Computed values

Formula, Symmetry, Case, Functional, Remark, Computed energy band gap [eV], measured
C4H4O2, P21, pressure: 1.5 GPa, LDA, -, 3.3, -
MnCr2SnO6, R3, -, PBEsol+DMFT, -, 2.8, -
ordered Mg0.25Cd0.75Se0.5Te0.5, Cmm2, -, r²SCAN, -, 1.3, -
SmMn2Sn2, I4/mmm, -, PBEsol+DMFT, not the ground state; 4f levels left out, 0.0, -
ordered K1.5Na0.5AuAs, Pm, pressure: 2 GPa, HSE06, -, 1.4, -
Ge4SeS3, Pm, Pm order with 50% unlike pairs, rev-vdW-DF2, doubtful: the gap is so narrow that the bands may be crossed or inverted, 0.1, -
B3 ZnO, -, shear strain of +2.25% between the [110] and [001] directions, HSE06, -, 2.4, "unstrained ZnO (zinc blende, F-43m): band gap 3.27 eV"
Fe2GaC, P-6m2, -1% biaxial strain parallel to (10-10), HSE06, -, 0.0, -
ZnSc2O, R-3m, on the lattice of MgSc2O, HSE06, -, 0.0, -
TlAu2Sb, P4/mmm, -, HSE06, -, 0.0, -
TaNb6WC4, P3m1, +0.5% biaxial strain parallel to (0001), HSE06, -, 0.0, -
NaInO2, I-42d, -, r²SCAN+rVV10, -, 1.9, NaInO2 (layered structure): band gap 3.9 eV
InSbSSe2, P3m1, "+1% uniaxial strain along [11-20], other dimensions held", LDA, -, 0.2, -
3R-Ta2CS2, -, -, HSE06+D3(BJ), -, 0.0, -
La6Zn4CdSi, Cmmm, -, vdW-DF-cx, -, 0.0, -
NaAgZnSnS4, I-4, +3% biaxial strain in the (100) plane, HSE06, -, 2.0, -